* atomic oxygen on Rh(100), 1.7 O/nm², most stable site: rev-vdW-DF2 (remark: this method missed its lab check on pure metals) formation energy of adsorbed O from H2O(g) with H2(g) as by-product (negative means exothermic) 0.19 eV
* clean AlSb(110) surface, reaction GaCH3(g) → GaCH3* (adsorption of a growth species), 1.61 nm² supercell: HSE06-D3(BJ)//r2SCAN+rVV10 (remark: not checked against measurements) energy of the adsorbed system relative to the separated surface and adsorbate -1.89 eV
* H-covered GaN(000-1), reaction AlCH3(g) → AlCH3* (adsorption of a growth species), H on three top atoms in four, 1.05 nm² cell: RPBE//r2SCAN+rVV10 (remark: not checked against measurements) energy of the adsorbed system relative to the separated surface and adsorbate -0.91 eV
* atomic S on the Si-terminated MnP-type RhSi(011) surface, axes b < a < c, 1.3 S atoms/nm², most stable site: r2SCAN+rVV10 on rescaled rev-vdW-DF2 geometries (remark: the same calculation in rev-vdW-DF2 missed its lab check on pure metals) formation energy of adsorbed S from H2S(g) with H2(g) as by-product (negative means exothermic) -1.04 eV
* one Ne atom on free-standing monolayer h-BN with a triangular 16-atom hole (ten B and six N) whose 12 rim atoms are replaced by O, the defect, once relaxed, is different on its two sides, one of which is termed upper: rev-vdW-DF2 on r2SCAN+rVV10 geometries (remark: r2SCAN+rVV10 missed its lab check on the few such cases measured) physisorption energy on the upper side, negative if bound -0.034 eV